We ran HISS on an Ir interstitial defect in α-quartz SiO2 in P3_221 (spin-polarized, total moment 1 μB at charge state +2 and 2 μB at charge state +1, not the lowest-energy structure but a metastable one at charge state +1) (remark: a lower electronic state was found; such values missed their lab check) and found that its vertical emission energy for radiative electron capture at charge state +2 is 3.56 eV, its vertical optical ionization energy, electron to the conduction band, initial charge state +1 is 7.26 eV, its vertical PL energy, valence band hole captured by the defect at q = +1 is 1.72 eV and its vertical photoionization energy for hole emission from charge state +2 is 5.41 eV.

We ran HISS on Cd replacing Hf in monoclinic HfO2 (spin magnetic moments of 2 and 1 μB in charge states +2 and +1, respectively) (remark: the same atoms are lower as another defect; the carrier changes its orbital on the way; the host also self-traps holes; from an extrapolated curve; such barriers missed their lab check, and real ones can be far lower) and found that its classical h⁺ capture barrier (CCD curve crossing, q_initial = +1) is 0.06 eV.

When N on S's site in free-standing monolayer MoSSe (Janus 2H) is calculated with hybrid DFT (HSE06) (remark: not checked against measurements), the charge-neutral formation energy with respect to N2 gas and α-sulfur is 2.33 eV.

We ran hybrid DFT (HSE06) on Li-P co-doped wurtzite AlN with 8.33% Li and 8.33% P on the cation sites (fully relaxed, single Al40Li4P4N48 SQS) (remark: not checked against measurements) and found that its unit-cell parameter a is 3.101 Å and its c-axis length is 4.949 Å.

We ran DFT (r2SCAN) on cleavage through a sheet of Al on Ru sites in the (0001) plane of Ru in P63/mmc (3.95 Al per nm² or 1 per 4 primitive cells of the plane, neutral cell, cut between atomic planes 2.13 Å apart) and found that its tensile stress across the cleavage plane when rigidly opened by 2.2 Å is 6.80 GPa.

When splitting of chemisorbed TaHBr4 into adsorbed TaBr4 and a hydrogen adatom on Al-terminated Al3Ta(110) is calculated with RPBE//rev-vdW-DF2 (remark: this method puts whole depositions too far uphill), the ΔEr (each adsorbed species calculated separately) is 0.06 eV.

When substitutional Ir in alpha-W is calculated with DFT-PBEsol (remark: this method missed its lab check), the elastic dipole P, with Pij = P δij (positive for expansion of the host) is -2.6 eV.

We ran r2SCAN+rVV10 on an individual Cu ad-atom on Cu(111) whose topmost layer has one in four atoms replaced by Si (remark: the added element's arrangement is assumed) and found that its shortest distance to an Cu atom at the transition state of the lowest-barrier hop is 2.30 Å, its height above the topmost atom of the clean surface at the saddle point of the lowest-barrier hop is 1.81 Å, its atoms-in-molecules (AIM) charge at the saddle point of the minimum-barrier hop is 0.09 e and its absolute Hirshfeld spin moment of the adatom at the saddle point of the easiest hop is 0.00 μ_B.

We ran ωB97M-V/SMD//B3LYP-D4 with 12 explicit outer waters on the loss of H⁺ and H2O from the neutral complex [TeO(OH)2(H2O)2] to form [TeO2(OH)(H2O)]⁻ in water (remark: this method missed its lab check; the method's mean absolute error on like measurements is 1.6 log units) and found that its dissociation constant (pKa, 25 °C) is 6.0 and its standard molar Gibbs energy of reaction at 25 °C is 34.4 kJ mol⁻¹.

We ran DLPNO-CCSD(T)/CBS//B3LYP-D4 plus ωB97M-V/SMD solvation on the aqueous reaction CH3C(O)OOH + SiH(OH)(PH2)(SiH3) → CH3COOH + Si(OH)2(PH2)(SiH3) (undissociated molecules at 1 mol/L in pure water, no explicit solvent) (remark: checked against only a few measurements) and found that its ΔG at 25 °C is -448.6 kJ mol⁻¹.

When oxygen interstitial (O_i) in amorphous In2O3 (site geometry at q = 0: peroxide, O(1)–In 2.15, 2.40 Å, O(2)–In 2.20, 2.23, 2.26 Å) is calculated with DFT (r2SCAN) (remark: a learned potential made the glass; not checked against measurements, and a related check on crystals missed; a single hole may be bound too weakly; one site in one model), the U_eff is -0.54 eV.

When the reaction Sn (second layer) + Si (top layer) → Sn (top layer) + Si (second layer) (direct exchange between the top two layers; the two bonded atoms swap places directly, with no adatom or vacancy to help) on H-passivated Si(001)-(2×1) with +1.5% biaxial in-plane strain (slab model with a 2.44 nm² lateral cell) is calculated with HSE06-D3(BJ)//r2SCAN+rVV10 (remark: not checked against measurements), the net energy change on reaction, ΔE is 0.11 eV.

When the gas-phase reaction AsMe2(hmds) → AsMe2 + hmds (hmds: bis(trimethylsilyl)amido) is calculated with PBE0-D3(BJ), the reactant As-N distance to the leaving group is 1.877 Å, the total Wiberg-Mayer bond order to the dissociating ligand is 0.88, the relaxed force constant of the breaking bond is 271 N/m, the q_Bader(LG), reactant (LG = leaving group) is -0.51 e and the electronic dissociation energy to unrelaxed fragments is 312 kJ mol⁻¹.

When interstitial H near the interface of amorphous Al2O3 on amorphous In3GaZn2O8 (0.2 Å into the amorphous Al2O3 from interface 2, bonded to 1 O at charge +1, bonded to 1 Ga at charge -1) is calculated with HISS (remark: one site in one model; shallow levels aren't counted; its depth differs with its charge), the charge state stable throughout the band gap of amorphous In3GaZn2O8 is 1 e.

When the gas-phase ion-pair dissociation e⁻ + CH2Br2 → CH2Br⁺ + Br⁻ + e⁻ is calculated with r2SCAN-D4//ωB97X-D3(BJ) (remark: not checked against measurements), the 0 K thermochemical limit for the reaction is 8.08 eV.

When wurtzite GaN with Y on 8.33% of the cation sites ((0001) film at 0% biaxial strain, one quasi-random Ga44Y4N48 cell) is calculated with DFT (r2SCAN) (remark: the same calculation in HSE06 missed its lab check), the calculated VBM–CBM gap (counting any defect levels) is 2.34 eV.